Calculated properties

OH-terminated amorphous SiO₂ (4.1 OH nm⁻²), reaction [C2H3O2]* + Mo(MeCp)(CO)2(NO) → [C2H3O2]Mo(MeCp)(CO)(NO)* + CO (Mo(MeCp)(CO)2(NO) = dicarbonyl(methylcyclopentadienyl)(nitrosyl)molybdenum) at a full inhibitor layer of acetic acid (bound by AcOH + OH* → C2H3O2* + H2O; 3.4 per nm²), less one molecule per cell,, surface cell area 1.45 nm²
functional: optB88-vdW//r2SCAN+rVV10
remark: not checked against measurements; from a constrained structure, not a true saddle; one patch of a glass that a learned potential made; the slab has a lower form
transition-state energy (relative to the separated reactants): 0.59 eV
activation barrier (from the adsorbed state): 1.53 eV

clean TiN(100), reaction Mo(CO)6 → Mo(CO)5* + CO* at a full inhibitor layer of 1-octanethiol (bound by OctSH → C8H17S* + ½ H2; 5.6 per nm²), surface cell area 1.78 nm²
functional: rev-vdW-DF2//r2SCAN+rVV10
remark: not checked against measurements; from a constrained structure, not a true saddle; other bonds change too
transition-state energy (relative to the separated reactants): 8.73 eV
activation barrier (from the adsorbed state): 8.99 eV
shift of the transition-state energy by the inhibitor (inhibited less uninhibited surface, each at its best site): 9.30 eV

hydroxylated rutile SnO2(110), with 4.7 terminal OH and 4.7 bridging OH per nm², reaction O-H* + MoCl5 → O-MoCl4* + HCl at a full inhibitor layer of (dimethylamino)trimethylsilane (bound by SiMe3(NMe2) + H* → SiC3H9* + C2H7N; 2.3 per nm²), less one molecule per cell,, 1.29 nm² cell
functional: HSE06-D3(BJ)//r2SCAN+rVV10
remark: not checked against measurements; sensitive to the slab's thickness
transition-state energy (relative to the separated reactants): -0.75 eV
activation barrier (from the adsorbed state): 0.84 eV
shift of the transition-state energy by the inhibitor (inhibited less uninhibited surface, each at its best site): 0.77 eV
reaction energy (from the separated reactants to the adsorbed products): -1.75 eV
reaction energy (from the separated reactants to the separated products): -1.49 eV

OH-terminated amorphous HfO₂ (6.7 OH nm⁻²), reaction O-H* + Hf(OiPr)4 → O-Hf(OiPr)3* + iPrOH (Hf(OiPr)4 = tetraisopropoxohafnium) at a full inhibitor layer of bis(dimethylamino)dimethylsilane (bound by SiMe2(NMe2)2 + H* → SiC4H12N* + C2H7N; 1.7 per nm²), less one molecule per cell,, surface cell area 1.19 nm²
functional: HSE06-D3(BJ)//r2SCAN+rVV10
remark: not checked against measurements; one patch of a glass that a learned potential made
transition-state energy (relative to the separated reactants): -1.64 eV
shift of the transition-state energy by the inhibitor (inhibited less uninhibited surface, each at its best site): 1.06 eV
reaction energy (from the separated reactants to the adsorbed products): -2.31 eV
reaction energy (from the separated reactants to the separated products): -1.61 eV

a-Si₃N₄ with 4.3 NH₂/nm² and 4.3 NH/nm², reaction N-H* + Hf(NMe2)4 → N-Hf(NMe2)3* + HNMe2 (Hf(NMe2)4 = tetrakis(dimethylamido)hafnium) at a full inhibitor layer of (3-aminopropyl)triethoxysilane (bound by APTES → SiC9H22NO3* + H*; 1.7 per nm²), surface cell area 1.16 nm²
functional: rev-vdW-DF2//r2SCAN+rVV10
remark: not checked against measurements; an unconfirmed saddle; its edge-sharing tetrahedra may be unusually reactive; one patch of a glass that a learned potential made; the reference layer relaxed to a lower form; the slab has a lower form
transition-state energy (relative to the separated reactants): 0.24 eV
activation barrier (from the adsorbed state): 1.04 eV
shift of the transition-state energy by the inhibitor (inhibited less uninhibited surface, each at its best site): 0.88 eV

clean W(110), reaction Hf(NMe2)4 → C8H23HfN4* + H* (by C-H scission; Hf(NMe2)4 = tetrakis(dimethylamido)hafnium) at a full inhibitor layer of FC6H4NH2 (bound by FC6H4NH2 → C6H5NF* + ½ H2; 2.7 per nm²), surface cell area 1.48 nm²
functional: r2SCAN+rVV10
remark: not checked against measurements; other bonds change too
transition-state energy (relative to the separated reactants): -1.61 eV
shift of the transition-state energy by the inhibitor (inhibited less uninhibited surface, each at its best site): 2.01 eV

H-passivated Si(100)-2×1 with each dimer atom bonded to one H, reaction MoOCl4 → MoOCl3* + Cl* (opening one of the surface's Si-Si bonds), surface cell area 1.18 nm²
functional: rev-vdW-DF2//r2SCAN+rVV10
remark: r2SCAN+rVV10 missed its lab check on barriers; a higher saddle may lie on the way; a spin crossing wasn't calculated; an unconfirmed saddle; its electronic state is in doubt; the path was followed in a higher electronic state
transition-state energy (relative to the separated reactants): 0.37 eV

clean Rh(111), reaction MoCl5 → MoCl4* + Cl* at a full inhibitor layer of (dimethylamino)trimethylsilane (bound by SiMe3(NMe2) → SiC5H14N* + ½ H2; 2.0 per nm²), surface cell area 0.99 nm²
functional: rev-vdW-DF2//r2SCAN+rVV10
remark: not checked against measurements; an unconfirmed saddle; its electronic state is in doubt; r2SCAN+rVV10's magnetism here may be an artefact; the inhibitors move aside, over an unknown barrier
transition-state energy (relative to the separated reactants): -3.15 eV
activation barrier (from the adsorbed state): 0.33 eV
shift of the transition-state energy by the inhibitor (inhibited less uninhibited surface, each at its best site): 1.02 eV

clean Pt(111), reaction Hf(NMe2)4 → C8H23HfN4* + H* (by C-H scission; Hf(NMe2)4 = tetrakis(dimethylamido)hafnium) at a full inhibitor layer of butanal (bound by butanal → C4H7O* + ½ H2; 5.4 per nm²), surface cell area 1.67 nm²
functional: r2SCAN+rVV10
remark: not checked against measurements; an unconfirmed saddle; the inhibitors move aside, over an unknown barrier; the reference layer relaxed to a lower form
transition-state energy (relative to the separated reactants): 0.92 eV
activation barrier (from the adsorbed state): 1.55 eV
shift of the transition-state energy by the inhibitor (inhibited less uninhibited surface, each at its best site): 4.45 eV

bare CoSi2(111), ending in a Si-Co-Si trilayer, reaction [C4H9S]* + HfCl4 → Cl* + [C4H9S]HfCl3 at a full inhibitor layer of butanethiol (bound by BuSH → C4H9S* + H*; 3.6 per nm²), less one molecule per cell,, 1.10 nm² cell
functional: r2SCAN+rVV10
remark: not checked against measurements
transition-state energy (relative to the separated reactants): -0.34 eV
activation barrier (from the adsorbed state): 0.31 eV
reaction energy (from the separated reactants to the adsorbed products): -0.45 eV
reaction energy (from the separated reactants to the separated products): 1.22 eV

bare Ru(0001), reaction HfCl4 → HfCl3* + Cl* at a full inhibitor layer of p-toluidine (bound by toluidine → C7H8N* + ½ H2; 1.9 per nm²), 1.57 nm² cell
functional: r2SCAN+rVV10
remark: not checked against measurements; an unconfirmed saddle; the inhibitors move aside, over an unknown barrier; the top may be a constrained point on the way into the layer
transition-state energy (relative to the separated reactants): -1.02 eV
activation barrier (from the adsorbed state): 0.12 eV
shift of the transition-state energy by the inhibitor (inhibited less uninhibited surface, each at its best site): 1.80 eV

clean Ir(111), reaction [C5H14NSi]* + MoO2Cl2 → Cl* + [C5H14NSi]MoO2Cl* at a full inhibitor layer of (dimethylamino)trimethylsilane (bound by SiMe3(NMe2) → SiC5H14N* + ½ H2; 1.9 per nm²), surface cell area 1.59 nm²
functional: r2SCAN+rVV10
remark: not checked against measurements; an unconfirmed saddle
transition-state energy (relative to the separated reactants): 0.21 eV
activation barrier (from the adsorbed state): 1.21 eV

clean Cu(111), reaction HfCp(NMe2)3 → C11H22HfN3* + H* (by C-H scission; HfCp(NMe2)3 = (cyclopentadienyl)tris(dimethylamido)hafnium) at a full inhibitor layer of octylphosphonic acid (bound by OctPO3H2 → PC8H18O3* + ½ H2; 5.4 per nm²), less one molecule per cell,, surface cell area 1.48 nm²
functional: optB88-vdW//r2SCAN+rVV10
remark: not checked against measurements; a surface atom is drawn up, over an unknown barrier; from a constrained structure, not a true saddle; its electronic state is in doubt; the reference layer relaxed to a lower form
transition-state energy (relative to the separated reactants): 3.82 eV
activation barrier (from the adsorbed state): 4.64 eV
shift of the transition-state energy by the inhibitor (inhibited less uninhibited surface, each at its best site): 4.35 eV

clean Mo(110), reaction Mo(PhEt)2 → Mo(PhEt)* + PhEt* (Mo(PhEt)2 = bis(ethylbenzene)molybdenum) at a full inhibitor layer of acetylacetone (enol) (bound by Hacac → C5H7O2* + ½ H2; 3.3 per nm²), less one molecule per cell,, surface cell area 1.54 nm²
functional: r2SCAN+rVV10
remark: not checked against measurements; from a constrained structure, not a true saddle; the top may be a constrained point on the way into the layer
transition-state energy (relative to the separated reactants): 2.07 eV

bare WC(0001) with an outermost W layer, reaction Ru(tmm)(CO)3 → C7H5O3Ru* + H* (by C-H scission; Ru(tmm)(CO)3 = tricarbonyl(trimethylenemethane)ruthenium), surface cell area 0.88 nm²
functional: optB88-vdW//r2SCAN+rVV10
remark: r2SCAN+rVV10 missed its lab check on barriers
transition-state energy (relative to the separated reactants): -4.97 eV

amorphous WO3 with 4.1 OH per nm² (a model of tungsten's native oxide), carrying the product of O-H* + Mo(MeCp)(CO)2(NO) → O-Mo(CO)2(NO)* + MeCpH, reaction Mo(CO)2(NO)* + H2 → MoH(CO)2(NO)* + H* (with that H on an atom that held the fragment), surface cell area 1.46 nm²
functional: optB88-vdW//r2SCAN+rVV10
remark: not checked against measurements; a lower path may exist; one patch of a glass that a learned potential made; the path was followed in a higher electronic state; the precursor's own reaction is doubtful
transition-state energy (relative to the separated reactants): 1.21 eV

OH-terminated amorphous Al₂O₃ (7.2 OH nm⁻²), reaction [C6H5N]H* + ZnEt2 → [C6H5N]ZnEt* + C2H6 (ZnEt2 = diethylzinc) at a full inhibitor layer of aniline (bound by aniline + OH* → C6H6N* + H2O; 4.5 per nm²), less one molecule per cell,, surface cell area 1.11 nm²
functional: optB88-vdW//r2SCAN+rVV10
remark: not checked against measurements; an unconfirmed saddle; one patch of a glass that a learned potential made; the slab has a lower form
transition-state energy (relative to the separated reactants): 0.85 eV

unpassivated (010)-oriented NiSi (Pnma axes, with b the smallest lattice constant), reaction [C6H5N]H* + Ru(EtCp)2 → [C6H5N]Ru(EtCp)* + EtCpH (Ru(EtCp)2 = bis(ethylcyclopentadienyl)ruthenium) at a full inhibitor layer of aniline (bound by aniline → C6H6N* + H*; 2.7 per nm²), surface cell area 1.13 nm²
functional: rev-vdW-DF2//r2SCAN+rVV10
remark: not checked against measurements; from a constrained structure, not a true saddle; other bonds change too; the slab has a lower form
transition-state energy (relative to the separated reactants): 2.81 eV
activation barrier (from the adsorbed state): 3.71 eV

dimerized (100) face of Si₀.₅Ge₀.₅ (2×1 reconstruction, every dimer atom singly H-terminated), reaction Si-H* + Hf(NEtMe)4 → Si-Hf(NEtMe)3* + HNEtMe (Hf(NEtMe)4 = tetrakis(ethylmethylamido)hafnium), surface cell area 1.22 nm²
functional: HSE06-D3(BJ)//r2SCAN+rVV10
remark: r2SCAN+rVV10 missed its lab check on barriers; one random arrangement of the alloy
transition-state energy (relative to the separated reactants): -0.44 eV

amorphous MoO₃ with an OH density of 4.1 nm⁻², as a model of native Mo oxide, reaction Ru(tmm)(CO)3 → Ru(tmm)(CO)2* + CO (Ru(tmm)(CO)3 = tricarbonyl(trimethylenemethane)ruthenium) at a full inhibitor layer of ethanol (bound by EtOH + OH* → C2H5O* + H2O; 3.4 per nm²), surface cell area 1.46 nm²
functional: rev-vdW-DF2//r2SCAN+rVV10
remark: not checked against measurements; from a constrained structure, not a true saddle; one patch of a glass that a learned potential made
transition-state energy (relative to the separated reactants): 1.22 eV
activation barrier (from the adsorbed state): 1.79 eV
shift of the transition-state energy by the inhibitor (inhibited less uninhibited surface, each at its best site): 0.36 eV

bare tetragonal W₂N(001), β-Mo₂N-type, reaction HfCl4 → HfCl3* + Cl* at a full inhibitor layer of (dimethylamino)trimethylsilane (bound by SiMe3(NMe2) → SiC5H14N* + ½ H2; 2.0 per nm²), less one molecule per cell,, surface cell area 1.46 nm²
functional: optB88-vdW//r2SCAN+rVV10
remark: not checked against measurements; its electronic state is in doubt; the slab has a lower form
transition-state energy (relative to the separated reactants): -2.80 eV
activation barrier (from the adsorbed state): 0.34 eV
shift of the transition-state energy by the inhibitor (inhibited less uninhibited surface, each at its best site): 0.35 eV
reaction energy (from the separated reactants to the adsorbed products): -2.88 eV

native oxide of Co metal (wurtzite CoO(0001) model, 5.7 bridging OH groups per nm²), reaction Mo(cht)(CO)3 → Mo(cht)(CO)2* + CO (Mo(cht)(CO)3 = tricarbonyl(cycloheptatriene)molybdenum), surface cell area 1.40 nm²
functional: r2SCAN+rVV10
remark: this method missed its lab check on barriers; an approximate top, which may be no true saddle; the saddle may be that of another motion
transition-state energy (relative to the separated reactants): -0.19 eV